DFT results

tetragonal AgBa2O6Sb(100) surface (I4/m), 5.6 Å film
functional: HSE06 hybrid DFT
calculated band gap: 1.48 eV

CsSnF3 (Pnma), (010) surface, 4.5 Å film
functional: HISS+SOC
calculated band gap: 5.62 eV

orthorhombic ordered HgSe0.4Te0.6 (Imm2)
functional: M06-SX
calculated band gap: 0.00 eV

hexagonal NiRu2Sc3Sn3 (P-62m)
functional: HSE06 hybrid DFT
calculated band gap: 0.00 eV

AsP5Te6 (Cm)
functional: HSE12s
calculated band gap: 0.00 eV

monoclinic ordered In0.25Al0.625Ga0.125Te0.25Se0.25S0.5 (Cm)
functional: HSE06+D3
calculated band gap: 1.00 eV

PdTeSe (P21/m), (010) surface, 7.8 Å film
functional: r2SCAN+SOC
calculated band gap: 0.00 eV

Ta2AuAl (P4mm)
functional: HSE06 hybrid DFT
calculated band gap: 0.00 eV